Computed values

1. Ca3GeO (space group R-3m): an optimally tuned hybrid (PBE-based) tuned share of exact exchange at short range 22.1 %, spread of the Wannier function that it's tuned on 5.01 Å²
2. SiSe2 (silicon(IV) selenide) (space group P21/c): an optimally tuned hybrid (PBE-based) tuned share of exact exchange at short range 39.5 %, spread of the Wannier function that it's tuned on 2.16 Å²
3. SrBiSbO6 (space group P312): an optimally tuned hybrid (PBE-based) tuned share of exact exchange at short range 23.0 %, spread of the Wannier function that it's tuned on 0.95 Å²
4. Ba4Sb2O (space group P4/nmm): an optimally tuned hybrid (PBE-based) tuned share of exact exchange at short range 34.4 %, spread of the Wannier function that it's tuned on 4.87 Å²
5. CuAl2PN4 (space group Pmc21): an optimally tuned hybrid (PBE-based) tuned share of exact exchange at short range 26.4 %, spread of the Wannier function that it's tuned on 2.78 Å²
6. SrLa2Cu2ZnTe3Se3 (space group Cm): an optimally tuned hybrid (PBE-based) tuned share of exact exchange at short range 34.2 %, spread of the Wannier function that it's tuned on 3.09 Å²
7. Pb2HfO4 (space group P42/mbc): an optimally tuned hybrid (PBE-based) tuned share of exact exchange at short range 22.0 %, spread of the Wannier function that it's tuned on 1.25 Å²
8. Cu6SnSi2S9 (space group Cc): an optimally tuned hybrid (PBE-based) tuned share of exact exchange at short range 25.1 %, spread of the Wannier function that it's tuned on 3.50 Å²
9. chalcopyrite copper aluminium ditelluride: an optimally tuned hybrid (PBE-based) tuned share of exact exchange at short range 25.6 %, spread of the Wannier function that it's tuned on 5.20 Å²
10. Hg3ZnS4 (space group I-42m): an optimally tuned hybrid (PBE-based) tuned share of exact exchange at short range 25.1 %, spread of the Wannier function that it's tuned on 2.45 Å²
11. needle-like strontium hafnium selenide: an optimally tuned hybrid (PBE-based) tuned share of exact exchange at short range 31.1 %, spread of the Wannier function that it's tuned on 2.81 Å²
12. GaGeH3CO3 (space group R-3): an optimally tuned hybrid (PBE-based) tuned share of exact exchange at short range 27.9 %, spread of the Wannier function that it's tuned on 0.93 Å²
13. Th2N2Po (space group I4/mmm): an optimally tuned hybrid (PBE-based) tuned share of exact exchange at short range 29.0 %, spread of the Wannier function that it's tuned on 3.92 Å²
14. YAgScGaO5 (space group P31m): an optimally tuned hybrid (PBE-based) tuned share of exact exchange at short range 25.1 %, spread of the Wannier function that it's tuned on 1.13 Å²
15. La2AgPO2 (space group P63/mmc): an optimally tuned hybrid (PBE-based) tuned share of exact exchange at short range 22.0 %, spread of the Wannier function that it's tuned on 3.79 Å²
16. Mg2Cd2Te3Se (space group C2): an optimally tuned hybrid (PBE-based) tuned share of exact exchange at short range 40.1 %, spread of the Wannier function that it's tuned on 2.94 Å²
17. ZnMo2O7 (space group P21/c): an optimally tuned hybrid (PBE-based) tuned share of exact exchange at short range 22.5 %, spread of the Wannier function that it's tuned on 1.03 Å²
18. La3BiS3 (space group P213): an optimally tuned hybrid (PBE-based) tuned share of exact exchange at short range 23.7 %, spread of the Wannier function that it's tuned on 5.45 Å²
19. L-antimony(III) oxide fluoride: an optimally tuned hybrid (PBE-based) tuned share of exact exchange at short range 42.3 %, spread of the Wannier function that it's tuned on 1.61 Å²
20. GaTaO4 (space group I41md): an optimally tuned hybrid (PBE-based) tuned share of exact exchange at short range 24.3 %, spread of the Wannier function that it's tuned on 1.03 Å²
21. Th3SbN3 (space group C2/m): an optimally tuned hybrid (PBE-based) tuned share of exact exchange at short range 23.9 %, spread of the Wannier function that it's tuned on 4.33 Å²
22. AgInGe2O6 (space group C2/c): an optimally tuned hybrid (PBE-based) tuned share of exact exchange at short range 44.8 %, spread of the Wannier function that it's tuned on 0.68 Å²
23. CsAlTe2 (space group C2/c): an optimally tuned hybrid (PBE-based) tuned share of exact exchange at short range 41.6 %, spread of the Wannier function that it's tuned on 3.04 Å²
24. Sr3PbO4 (space group Fmm2): an optimally tuned hybrid (PBE-based) tuned share of exact exchange at short range 22.7 %, spread of the Wannier function that it's tuned on 2.38 Å²
25. AlSbO3 (space group R-3): an optimally tuned hybrid (PBE-based) tuned share of exact exchange at short range 28.3 %, spread of the Wannier function that it's tuned on 0.94 Å²
26. AgHg2BS4 (space group I-42m): an optimally tuned hybrid (PBE-based) tuned share of exact exchange at short range 24.0 %, spread of the Wannier function that it's tuned on 2.21 Å²
27. BiSc2SbO8 (space group P2/c): an optimally tuned hybrid (PBE-based) tuned share of exact exchange at short range 27.3 %, spread of the Wannier function that it's tuned on 0.95 Å²
28. TlBiO3 (space group Pca21): an optimally tuned hybrid (PBE-based) tuned share of exact exchange at short range 15.5 %, spread of the Wannier function that it's tuned on 1.35 Å²
29. La2O2(SO4) (lanthanum oxysulphate) (space group C2/c): an optimally tuned hybrid (PBE-based) tuned share of exact exchange at short range 23.9 %, spread of the Wannier function that it's tuned on 1.68 Å²
30. Al32AsP31 (space group Pm): an optimally tuned hybrid (PBE-based) tuned share of exact exchange at short range 31.6 %, spread of the Wannier function that it's tuned on 2.81 Å²
31. Al4Sb3As (space group P-43m): an optimally tuned hybrid (PBE-based) tuned share of exact exchange at short range 30.0 %, spread of the Wannier function that it's tuned on 3.76 Å²
32. Na3TlLa3YSe8 (space group R-3m): an optimally tuned hybrid (PBE-based) tuned share of exact exchange at short range 34.7 %, spread of the Wannier function that it's tuned on 3.85 Å²